First-principles data

Calculations on InOF (Pbcm) with r2SCAN+rVV10 yield a density of 6.69 g/cm³ and a cohesive energy of 4.45 eV/atom. In experiments on InOF (Fddd), the density is 6.6 g/cm³.
Calculations on monoclinic Pb3Mg2Nb4O18 (P21) with r2SCAN yield a volume of 12.3 Å³ per atom.